Computed values

## CrB-type NiB(111) on a tetragonal AgLaOS(103) substrate
r²SCAN+rVV10 results
shortest film–substrate distance: 1.41 Å
dipole-induced potential shift at the interface: 1.39 eV

## WSe₂ monolayer contacted by Cu(100)
r²SCAN+rVV10 results
energy per unit area to separate the interface into unrelaxed slabs: 0.855 J m⁻²
interlayer distance: 2.48 Å
work function Φ of the contact: 4.66 eV
vacuum level with the sheet relative to that without it: -0.445 eV

## pyrochlore Bi₂Sn₂O₇ in No. 227
DFT (r2SCAN) results
cell volume per atom: 13.6 Å^3/atom

## β-PbF₂(111) on a tetragonal HfO₂(101) substrate
r²SCAN+rVV10 results
work of separation per unit area: 1.14 J m⁻²
shortest film–substrate distance: 2.09 Å
dipole-induced potential shift at the interface: -0.861 eV

## monoclinic ZnWO₄(110) on an orthorhombic BaZnF₄(010) substrate, coincidence cell 2
r²SCAN+rVV10 results
work of separation per unit area: 0.489 J m⁻²
shortest film–substrate distance: 2.11 Å
dipole-induced potential shift at the interface: 0.757 eV

## rock-salt GdSb(100) on a tetragonal CoGa₃(001) substrate
r²SCAN+rVV10 results
work of separation per unit area: 1.88 J m⁻²
shortest film–substrate distance: 2.58 Å
V_CPD: -0.573 eV

## rhombohedral CdCN₂(011̄2) on a tetragonal Ba₄As₂O(001) substrate
r²SCAN+rVV10 results
work of separation per unit area: 0.924 J m⁻²
shortest film–substrate distance: 2.64 Å
dipole-induced potential shift at the interface: 1.61 eV

## cubic Tm₂O₃(110) with a cubic InAs(110) overlayer
r²SCAN+rVV10 with HSE06 band edges results
remark: 4f levels left out
band offset VBM(film) − VBM(substrate): 2.41 eV
band offset CBM(film) − CBM(substrate): -2.94 eV

## trirutile MgSb₂O₆(100) on a cubic BaS(100) substrate
r²SCAN+rVV10 results
work of separation per unit area: 0.939 J m⁻²
shortest film–substrate distance: 2.48 Å
dipole-induced potential shift at the interface: 3.21 eV

## P-421c Pd4S(110) on Fm-3m LiF(100)
r²SCAN+rVV10 results
shortest film–substrate distance: 2.25 Å
dipole-induced potential shift at the interface: 1.24 eV

## monoclinic Sc₅HfN₅ in No. 12
DFT (r2SCAN) results
net magnetization: 0.00 μ_B/atom

## MgSnP2 in I-42d
DFT (r2SCAN) results
ρ: 3.40 g/cm3
decomposition energy (negative if stable): -10 meV per atom
atomisation energy per atom: 3.35 eV/atom

## trigonal TiSe₂(0001) on a hexagonal MoSe₂(0001) substrate
r²SCAN+rVV10 results
remark: this method failed a lab check: work of separation
work of separation per unit area: 0.314 J m⁻²

## Cmcm ZrSi2(010) on P42/mnm MoO2(100), fit 3
r²SCAN+rVV10 results
work of separation per unit area: 2.32 J m⁻²
shortest film–substrate distance: 2.01 Å
V_CPD: -2.77 eV

## amorphous Al0.5Hf0.5O1.07N0.46 on GaN
r²SCAN with hybrid band edges results
remark: a learned potential made the glass
ΔEv (barrier for holes): 0.150 eV

## fcc Pt(111) on a hexagonal MoTe₂(0001) substrate
r²SCAN+rVV10 results
remark: this method failed a lab check: work of separation
work of separation per unit area: 1.30 J m⁻²